DFT results

With r²SCAN+rVV10, we obtain for NaLiBa₂Sb₂ [Pmma, No. 51] an effective mass of electrons of 0.40 m0.
Calculations on SrAu₂Ge₂ [I4/mmm, No. 139] with PBEsol with the coupling to phonons yield a Sommerfeld constant γ of 6.30 mJ/(mol K²).
With r2SCAN meta-GGA, we obtain for AcTh₂BiSb₂ [P3̄m1, No. 164] a formation enthalpy of -1.12 eV per atom.
With r²SCAN with independent particles and HSE06's gap, where absorption reaches 1 per μm, we obtain for Na₇Sn₂I₁₁ [C2/m, No. 12] (gap: HSE06, wavelength: 589, thickness: 500) an E(α = 1 μm⁻¹) of 2.23 eV.
With HSE06 hybrid DFT, we obtain for RbHSO₄ [P1, No. 1] a magnetization M of 0.00 Bohr magnetons per atom.
Calculations on LiI·H₂O [Pmma, No. 51] with HSE06 hybrid DFT yield a calculated energy band gap of 4.78 eV.
Calculations on HgCdPCl [C2/m, No. 12] with r²SCAN, of the electrons alone, at long wavelengths yield a Δn of 0.375 and a n of 2.753.
With DFT (PBEsol), we obtain for Cs₃NbO₄ [I4̄3m, No. 217] a formation enthalpy of -2.13 eV per atom.
With HSE06 hybrid DFT, we obtain for Zn₂Al₃Sb₃Se₂ [Imm2, No. 44] a calculated Eg^dir of 1.61 eV.
Calculations on Li₂VO(P₂O₇) [P2₁/c, No. 14] with r²SCAN+U yield a magnetization M of 0.00 Bohr magnetons per atom.
With optB86b-vdW, we obtain for LuThSe₄ [P4mm, No. 99] a formation enthalpy of -1.55 eV per atom.
Calculations on PdAg₅CdIn [P4/mmm, No. 123] with r2SCAN meta-GGA yield a formation enthalpy of -0.14 eV per atom.